First-principles data

Q: What does DFT-r2SCAN give for a Zn atom (bonded to 3 O and 1 H; to 4 O without the defect; 1.91 Å from the defect) at an O vacancy holding two H (charge 0; as two H on metals; the missing O was bonded to 2 Ga and 1 Zn; nearest metals Ga at 1.9 Å, Zn at 2.1 Å, Ga at 2.2 Å, In at 3.4 Å and Ga at 3.7 Å) in InGaZnO₄ (amorphous, low density, 5.24 g/cm³) (remark: such values missed their lab check; a learned potential made the glass)?
A: The ⁶⁷Zn quadrupole coupling constant (C_Q) is 34.5 MHz and the ηQ is 0.51.